We ran r2SCAN on an O atom (bonded to 2 In, 1 Ga and 1 Zn; to 2 In and 1 Ga without the defect; 3.14 Å from the defect) at an O vacancy (charge +2; the missing O was bonded to 1 Ga and 2 Zn; nearest metals Ga at 2.0 Å, Ga at 3.0 Å, Zn at 3.0 Å, Zn at 3.0 Å and Ga at 3.1 Å) in a-InGaZnO4 obtained at a quenching rate of 270 K ps⁻¹ (remark: such values missed their lab check; a learned potential made the glass; includes a lasting rearrangement of the glass) and found that its electric quadrupole coupling constant C_Q of the O-17 nucleus is -3.05 MHz and its quadrupolar asymmetry is 0.85.